DFT results

When substitutional gallium (Ga_Hf) near the interface in an amorphous HfO2-on-InGaZn4O7 stack, both layers amorphous (layer: amorphous HfO2, distance from interface 2: 6.0 Å, bonded atoms: 6 O) is calculated with TASK (remark: one site in one model; one charge is only metastable; involves a charge at which the stack's own anions bond to each other; not converged with the cell's size; the same calculation in HSE06 missed its lab check), the ε(+3/+2) − E_VBM, a-InGaZn4O7 is -1.13 eV.
When N substituting for O, with H added, near the a-Al2O3/a-InGaZn4O7 interface (within non-crystalline InGaZn4O7, 2.2 Å from interface no. 1) is calculated with DFT-r2SCAN (remark: one site in one model; a metastable level in HSE06; the glass itself may hold the carrier; the passivant doesn't stay bonded at the defect; includes a wider rearrangement of the stack; an unsure charge correction; the same calculation in HSE06 missed its lab check), the ε(+4/+3) − E_VBM, a-InGaZn4O7 is 0.52 eV.